Computed values

formula & symmetry & system & method & result \\
\hline
Mg$_{2}$SrSe$_{3}$ & No. 164 & - & r2SCAN+rVV10 & heat of formation -1.7 eV per atom \\
LaCo2Al9 & P6/mmm & (10-11) surface, no spin & DFT (r2SCAN) & electron work function 3.8 eV \\